First-principles data

When PdNi2InSb (P3m1) is calculated with MACE-MPA-0 (machine-learned potential), the formation energy from the elements is -0.3 eV per atom.
We ran r2SCAN meta-GGA on MgBe4CdTe6 (P3) and found that its formation energy from the elements is -0.5 eV per atom.
When YAlGe (P-6m2) is calculated with DFT (PBEsol), the formation energy from the elements is -0.7 eV per atom.
We ran PET-OMAD-S (machine-learned potential) on LaCuPdAu (Pmmm) and found that its formation energy from the elements is -0.3 eV per atom.
When SnWS4 (R3m) is calculated with DFT-LDA, the formation energy from the elements is -0.5 eV per atom.
We ran DFT-LDA on Rb2NaIrCl6 (I4/m) and found that its formation energy from the elements is -1.8 eV per atom.
When TiTa2Nb2 (C2/m) is calculated with HSE06 hybrid DFT, the formation energy from the elements is 0.0 eV per atom.
We ran TM on Ga2PSb (Pmc21) (remark: doubtful: the cell isn't fully relaxed) and found that its formation energy from the elements is -0.2 eV per atom.
When InAl4N4Sb (R3m) is calculated with rev-vdW-DF2 (remark: doubtful: it includes the strain energy of another functional's geometry), the formation energy from the elements is -0.8 eV per atom.
When CaAuAs (P-6m2) is calculated with r²SCAN+D3(BJ)-ATM+SOC, the formation energy from the elements is -1.0 eV per atom.
When Mg2HgO3 (Pmmm) is calculated with HSE06 hybrid DFT (remark: doubtful: it includes the strain energy of another functional's geometry), the formation energy from the elements is -1.7 eV per atom.
We ran PET-MAD-S 1.6 (machine-learned potential) on Sn3Sb2 (P-3m1) and found that its formation energy from the elements is 0.2 eV per atom.
When MgScCu2Ga2 (P-3m1) is calculated with BEEF-vdW, the formation energy from the elements is -0.3 eV per atom.
When Ti2VMoC4 (P2/m) is calculated with r2SCAN meta-GGA, the formation energy from the elements is -0.7 eV per atom.
We ran HSE06 hybrid DFT on Nb2Pt3 (I4/mmm) and found that its formation energy from the elements is -0.7 eV per atom.
We ran r2SCAN meta-GGA on Y4SeS3Te2 (C2) and found that its formation energy from the elements is -2.2 eV per atom.
When Hf2TiS6 (C2/m) is calculated with rVV10, the formation energy from the elements is -1.6 eV per atom.
We ran r2SCAN meta-GGA on Hf3NbCN3 (Amm2) and found that its formation energy from the elements is -1.6 eV per atom.
When Ti3Mo2Ni (P4/mmm) is calculated with HSE06 hybrid DFT, the formation energy from the elements is -0.1 eV per atom.
When Zr4IrCu (Cmmm) is calculated with DFT-LDA, the formation energy from the elements is -0.4 eV per atom.
When Rb2H2Se (C2/c) is calculated with DFT-LDA, the formation energy from the elements is -0.8 eV per atom.
We ran DFT (PBEsol) on ZnY2 (P4/mmm) and found that its formation energy from the elements is -0.2 eV per atom.
We ran DFT-LDA on CaO2 (C2/c) and found that its formation energy from the elements is -2.4 eV per atom. When CaO2 (I4/mmm) is measured, the formation enthalpy is -652.7 kJ/mol (298 K).
We ran r2SCAN meta-GGA on Hg7S3Te4 (Imm2) and found that its formation energy from the elements is -0.2 eV per atom.